DFT results

crystal	symmetry	case	method	remark	result
AlN	P63mc	vanadium on the aluminum sublattice at a threading edge dislocation with b = 1/3⟨11-20⟩, Burgers vector 1/3⟨11-20⟩, line along [0001], glide plane (1-100), core structure: 4 ring, one defect per 10.0 Å of line	HSE06 on r2SCAN geometries	not checked against measurements	Fermi level above the bulk VBM at which the defect in the bulk changes between charge states +1 and 0 2.29 eV; Fermi level above the bulk VBM at which the defect in the bulk changes between charge states 0 and -1 4.67 eV
a free-standing (001) film of 6 cation layers cut from antipolar orthorhombic (Pbca) ZrO2	-	indexed on a 10.1 × 5.3 × 5.1 Å cell, bare, doped with 1 Al for Zr and 1 interstitial H per 53 Å² cell, dopants in the second cation layer	r2SCAN+rVV10	not checked against measurements; includes a lasting rearrangement of the host	mean effective co-ordination number of aluminum 4.8; average bond length d_avg at the Al site 1.844 Å; mean Al Bader charge 2.50 e; closest Al···H contact distance 2.64 Å; average bond vector change in regions remote from the dopants 0.02 Å
hydroxylated α-cristobalite SiO2(101) (single silanols, 4.9 OH/nm²)	-	band of the bend of OH bonded to Si (the higher in wavenumber of 2 such; one mode per cell) at the reacting site before the step Zn-O-H* + Hf(NMe2)4 → Zn-O-Hf(NMe2)3* + HNMe2 (earlier: ZnMe2 binds at O-H and loses Me as CH4, then H2O replaces the grafted group's Me with OH, releasing CH4), 1.6 nm² cell	DFT (PBEsol)	such values missed their lab check in r2SCAN+rVV10	harm. freq. 1187 1/cm
a free-standing (111) film of 5 cation layers cut from monoclinic (P21/c) HfO2	-	with 3 HCl taken up on each face per 49 Å² cell	PBEsol on r2SCAN+rVV10 geometries	not checked against measurements; sensitive to the arrangement of H	absolute value of the vacuum-level discontinuity across the film 0.00 eV
Si0.5Ge0.5(100)-p(2×2) (clean, asymmetric-dimer model)	-	Zn atom (in C2H5Zn; bonded to C, and to Ge of the surface) of reacted ZnEt2 (split into C2H5Zn (on Ge) and C2H5 (on Si)), coverage 0.82 per nm²	r2SCAN on r2SCAN+rVV10 geometries	one random arrangement of the alloy; other products may be lower	Bader charge on Zn in the ground state 0.55 e; Q_Bader of Zn (final state, incl. core-hole charge) 0.89 e; change in adsorbate Bader electron population from the ground state to the core-hole state (overestimates electron transfer) 0.50
Al0.25Ga0.75N grown pseudomorphically on GaN(0001)	-	Ga atom (bonded to 3 N at 1.93 Å; 2.0 Å from the defect's centre; 6.2 Å into the GaN from the interface at the Ga face (0001) of GaN) at an N vacancy (charge +1; 6.2 Å into the GaN from the interface at the N face (000-1) of GaN) in a stack	HSE06 ΔSCF	atoms' shifts narrowly missed their lab check; one small model of the interface; the alloy is an ordered stand-in	Ga 2p core-level shift (CLS) from the mean binding energy inside the GaN in the absence of the defect 0.62 eV
Ta	P42/mnm	interstitial silver (Ag_i) diffusion	RPBE on r2SCAN geometries	the same calculation in r2SCAN missed its lab check; a lower path may be missing	highest transition-state energy, with the substitutional dopant as the zero of energy 4.58 eV
a regular O atom near the interface of amorphous Al2O3 on SnO(001)	-	1.5 Å into the amorphous Al2O3 from interface 2, total charge +1, reaction: O-H → H on another O, sought towards the channel's middle	HISS + transition-state theory with a kT/h prefactor	one path at one site in one model; not checked against measurements	log10 k_f (k_f in s⁻¹, ZPE-corrected) at 125 °C -7.8; log10 k_f (k_f in s⁻¹, ZPE-corrected) at 400 °C 0.9; zero-point-corrected log10 of the reverse reaction rate in s⁻¹ at 125 °C -10.1; zero-point-corrected log10 of the reverse reaction rate in s⁻¹ at 400 °C -0.5
aqueous HF etching of the Si–O bond of Si(OH)3-OC2H5 (cluster model of deposited SiO2)	-	3 further explicit waters, etchant at 1 mol/L, associative path	PBE0-D3(BJ)/SMD//B3LYP-D4	this method missed its lab check	ΔG of the reactant complex vs. separated reactants (25 °C) 10.3 kJ/mol; activation free energy from the separated reactants to the first transition state (Si–F bond formation) at 25 °C 67.8 kJ/mol; Gibbs free energy at 25 °C of adduct intermediate Int1 referenced to the infinitely separated reactants 50.3 kJ/mol; free energy of intermediate 2 (an adduct) with respect to the isolated reactants at 25 °C 23.5 kJ/mol; Gibbs free energy of TS3 (Si-O bond cleavage) relative to the separated reactants at 25 °C 28.3 kJ/mol; ΔG of the product complex vs. separated reactants (25 °C) -8.4 kJ/mol
Cl solute at the Σ5(310)[001] STGB in bcc W	-	one solute atom per 0.79 nm²	DFT (PBEsol)	the same calculation in r2SCAN missed its lab check	minimum segregation energy over all sites, relative to a substitutional site in bulk W (negative if bound) -2.04 eV
conversion of the adsorbed acetylacetonate complex Al(acac)Cl to Al(acac)* and Cl* on RuAl(110) terminated by a mixed aluminum–ruthenium layer	-	acac: acetylacetonate	rev-vdW-DF2	this method missed its lab check	energy barrier for the surface reaction from the adsorbed initial state 0.53 eV
interstitial Si near the interface of Si4O5N2 on Si(001)	-	1.2 Å into the Si from interface 1, bonded to 1 N + 1 O + 1 Si at charge +2, bonded to 1 N + 3 Si at charge 0	r2SCAN meta-GGA	one site in one model; a metastable level in HSE06; the same calculation in HSE06 missed its lab check	thermodynamic transition level ε(+2/+1) relative to the Si valence band maximum 0.12 eV; thermodynamic transition level ε(+1/0) relative to the Si valence band maximum 0.11 eV
4H-SiC	P63mc	interstitial Ir, 4H polytype, charge +2, spin 1/2, about Cs symmetry, nucleus: Si with 4 C at 1.86 to 1.88 Å, 4.03 Å from the atom with the most spin	r2SCAN on HSE06 geometries	this charge is never the stable one; sensitive to the k-mesh	integrated spin magnetization in the atom's Voronoi volume 0.041 electrons
bare Cu(100) surface	-	ordered monolayer of the sulfonic acid C4H10O3S (R-SO3H → RSO3* + ½ H2, R = butyl)	BEEF-vdW on rev-vdW-DF2 geometries	not checked against measurements; a small difference, which magnifies errors	differential reaction energy per molecule from 3.94 to 4.51 molecules/nm² (negative = favorable) -0.9 eV; differential reaction energy per molecule from 4.51 to 5.26 molecules/nm² (negative = favorable) 0.6 eV
SnF4(001) facet	-	reaction Sn* + 4 F* + 3 Hdmae(g) → Sn vacancy + SnF(dmae)3(g) + 3 HF(g) (dmae = 2-dimethylaminoethoxide) at a top Sn atom (originally bonded to 6 F), 1.65 nm² cell	rev-vdW-DF2//r2SCAN+rVV10	r2SCAN+rVV10 missed its lab check on which materials etch	energy of the overall reaction per atom removed 2.63 eV
CuAu-ordered Ga0.5Al0.5As	-	nickel interstitial (Ni_i), an ordered alloy	HSE06 hybrid DFT	a lower state may be missing; this method missed its lab check on levels	free-to-bound emission linewidth at 300 K (electron capture in charge state +1) 0.25 eV
monoclinic (P21/c) HfO2 with Sc on 6.25% of the cation sites and compensating vacancies on 1.56% of the O sites	-	clamped to the polar phase's (111) plane at -3% biaxial strain, in its own lowest orientation, one quasi-random Hf30Sc2O63 cell	HSE06 on r2SCAN+rVV10 geometries	not checked against measurements; the monoclinic phase is strongly distorted	highest occupied state relative to that of the polar Pca2_1 film (anion alignment) -0.05 eV; conduction band minimum relative to that of the polar Pca21 film (aligned at the anions) 0.40 eV
lone N atom on free-standing graphene with a 90°-rotated C-C bond (Stone-Wales defect)	-	-	rev-vdW-DF2 on r2SCAN+rVV10 geometries	r2SCAN+rVV10 missed the one such barrier measured; bonds of the sheet break open; a trap on the path costs more to leave; only between two bound sites, not for getting free; leaving the opening costs more; partly strain, at r2SCAN+rVV10's lattice constant	penetration barrier through the sheet from the landing site 1.29 eV
zinc-blende GaAs	-	carbon–vacancy complex (C_As–V_Ga), net spin 1 μB at charge -1 and 2 μB at charge -2, in a metastable form at charge -1	HSE06 hybrid DFT	may be a broken-symmetry spin state; the pair isn't bound at some charges; from an extrapolated curve; such barriers missed their lab check, and real ones can be far lower	Marcus barrier height for electron trapping at the defect with charge -1 0.97 eV; classical hole-capture energy barrier from the crossing of the configuration-coordinate curves, initial charge -2 0.08 eV; Marcus activation energy for hole capture by the defect in charge state -2 0.04 eV
bare TiN(100)	-	reaction Zr(NEtMe)4 → Zr(NEtMe)3* + NEtMe* (dissociative adsorption), 1.16 nm² cell	r2SCAN+rVV10	crowded by its periodic images; the saddle covers only a later part of the step	QTAIM (Bader) charge of the reacting Ti atom at the transition state 1.87 e; QTAIM (Bader) charge of the reacting Zr atom at the transition state 2.13 e; QTAIM (Bader) charge of the reacting N atom at the transition state -1.20 e
H diffusion along the coherent interface of Ir(111) with Ru(0001)	-	matched at 1:1 surface cells, rotated by 0°, Ru strained by 0.5% and 0.5%	DFT (PBEsol)	the same calculation in r2SCAN missed its lab check; an idealized interface; the defect probably lies lower away from the interface	interstitial H migration energy along [-101] 0.47 eV; interstitial H migration energy along [1-21] 0.47 eV
InGaZnO4 quenched into the amorphous state at 3 K ps⁻¹	-	Zn atom (bonded to 4 O; 3.44 Å from the defect) at an O vacancy with one H 2.2 Å away (charge -1; as H on metal; the missing O was bonded to 2 Ga and 1 Zn; the metals nearest to the vacant site are Ga at 1.6 Å, Ga at 1.6 Å, Zn at 2.1 Å, Ga at 3.2 Å and Zn at 3.4 Å)	HSE06 on r2SCAN geometries	such values missed their lab check; a learned potential made the glass; metals trap two of the electrons, and in HSE06 such forms are almost never as stable as charge +1	⁶⁷Zn NQCC (C_Q) -19.1 MHz
the gas-phase dissociation AsMe2(NEt2) → AsMe(NEt2) + CH3	-	-	r2SCAN-D4//ωB97X-D3(BJ)	not checked against measurements	bond dissociation energy (BDE) at 0 K 2.31 eV
bare RuO2(110) surface	-	ordered monolayer of the sulfonic acid C12H26O3S (R-SO3H → RSO3* + H*, R = dodecyl, H* on a surface anion), 2.55 molecules per nm², 1 per cell	rev-vdW-DF2	r2SCAN+rVV10's magnetism here may be an artefact; without spin, though the layer may be magnetic	tail gauche bond count 0 per cell; average number of bonds formed with the substrate 2 per molecule; average O–Ru bond length (molecule–surface) 2.14 Å
single Bi adatom at a close-packed step on vicinal Ni(100)	-	-	transition-state theory on r2SCAN+rVV10 with RPBE's prefactor	this method missed its lab check on barriers	hop-over (roll-over) step-descent rate per path at 25 °C 3.9e-08 s⁻¹; hop-over (roll-over) step-descent rate per path at 100 °C 0.00034 s⁻¹; hop-over (roll-over) step-descent rate per path at 250 °C 11 s⁻¹; hop-over (roll-over) step-descent rate per path at 400 °C 3300 s⁻¹
4H-SiC (P63mc) with Te on 1.56% of the C sites (7.6×10²⁰ cm⁻³)	-	periodic array of neutral dopants, site beside 4 Si (hexagonal), at the undoped r2SCAN lattice, site symmetry m, no spin-orbit coupling	LAK on r2SCAN geometries	not checked against measurements; another form is close in energy, and other methods may prefer it	shift of the lowest split CBM level upon doping -1.125 eV; lowest-sublevel spectral weight of the split conduction band minimum (CBM) 12 %; ΔE of the second-lowest split CBM level (doped minus undoped) -0.151 eV; spectral weight of the first excited sublevel of the split conduction band minimum (CBM) 16 %; energy shift upon doping of the third-lowest level of the split conduction band minimum -0.028 eV; percentage spectral weight of the third-lowest split CBM level 58 %
HCOOH(ads) → HCOO(ads) + H(ads) on Ru(0001) with 0.6 nm⁻² of preadsorbed para-cymene	-	1.59 nm² cell, cymene: p-cymene	optB88-vdW//rev-vdW-DF2	the same calculation in rev-vdW-DF2 missed its lab check on clean surfaces' barriers; any barrier to entering the layer is left out	E_TS − E(gas-phase reactant) -0.58 eV
CdS	F-43m	(111)-oriented surface, 20.4 Å slab, with a stepped cut in a cell of 8.31 × 8.31 Å at 60°, on one of the slab's two faces, for the Cd atom 2.01 Å below the outermost atom	r2SCAN meta-GGA	may depend on the slab's thickness	Bader charge 0.89 e; shortest Cd-S interatomic distance 2.474 Å
Hf on Mo's site in a stack of amorphous Al2O3 between Mo(110) electrodes with 6.2 more O per nm²	-	in the electrode's outer plane at interface 1, at a site bonded to 6 Mo + 3 O, 8.9×10¹³ per cm²	r2SCAN meta-GGA	one site in one model; only its sign was checked against measurements	electron Schottky barrier shift (positive if the effective work function rises) -0.03 eV
W(NtBu)2(NMe2)2 adsorbed on hydroxylated bixbyite In2O3(111), with 3.4 bridging OH per nm²	-	coverage 0.56 per nm², intact	HSE06-D3//r2SCAN+rVV10	not checked against measurements; a bond of the surface opens	energy of adsorption, negative when adsorption is favorable -2.03 eV
polar orthorhombic (Pca21) Hf0.5Zr0.5O2 with Tm on 12.5% of the cation sites and compensating vacancies on 3.12% of the O sites	-	stress-free, one quasi-random Hf14Zr14Tm4O62 cell	HSE06 hybrid DFT	not checked against measurements; 4f levels left out	computed bandgap energy (counting any defect levels) 5.37 eV
Si-Si bond oxidation by CH3CO3H with HF in aqueous solution, SiHF2-SiH3 cluster model of silicon	-	3 further explicit waters, etchant at 1 mol/L, its parts already together, multistep oxidation	LC-ωPBE-D3(BJ)/SMD//B3LYP-D4	this method missed its lab check	Gibbs energy of activation at 25 °C taken as the largest increase from the reactants or any preceding minimum 70.9 kJ/mol; log10 k (Eyring, per bond, k in s⁻¹, 25 °C, 1 M preassociated etchant) 0.4